Simulation summary

With HSE06, we obtain for a neutral lanthanum self-interstitial in La3SnO2 (space group I4/mmm) (vs. pure elements, 30 atoms/cell) (remark: doubtful: it includes the strain energy of another functional's geometry) an E_form of 3.6 eV. Calculations on LiAgBi2ZrO4Se2 (space group I-4m2) with HSE06 yield a calculated electronic band gap of 1.6 eV. Calculations on Ru2RhCo2Al5 (space group P1) with r2SCAN+rVV10 yield a DOS near E_F (about ±0.4 eV) of 0.404 states/eV per atom. With PET-OMat-S (machine-learned potential), we obtain for a substitutional phosphorus impurity at the carbon site (next to 3 Mo and 3 Ti) in TiMo3C2N2 (space group P3m1) (1-in-8 replacement) a substitutional energy of 0.1 eV. With GGA-PBEsol, we obtain for the (1 1 0) face of Ni2Cu (space group C2/c) (10.7 Å thin film) a surface formation energy of 2.4 J/m². With HSE12s, we obtain for a substitutional antimony impurity at the tellurium site (site 1 of 2) in Zr3SSe3Te2 (space group P3m1) (1-in-8 replacement) a DOS near E_F (about ±0.4 eV) of 0.151 states/eV per atom. With HSE06, we obtain for W7Ni6 (space group R-3m) (remark: doubtful: it includes the strain energy of another functional's geometry) an E_f of 0.2 eV per atom. Calculations on a substitutional indium impurity at the germanium site (next to 1 Ga and 2 Ge) in Ca3Ga2Ge4 (space group C2/m) (1-in-12 replacement) with HSE06 yield a substitutional energy of 0.4 eV.